Simulation summary

gas-phase dissociative electron attachment e⁻ + Cu(OH)(dmap) → Cu(OH) + dmap⁻, dmap: 1-dimethylamino-2-propoxo by ωB97M-V//ωB97X-D3(BJ) (remark: not checked against measurements) → 0 K thermochemical limit for the reaction 1.46 eV
reaction SnCl2(OH)(g) + e⁻ → SnCl2⁺(g) + OH(g) + 2e⁻ by ωB97M-V//ωB97X-D3(BJ) (remark: not checked against measurements) → 0 K thermochemical limit for the reaction 11.78 eV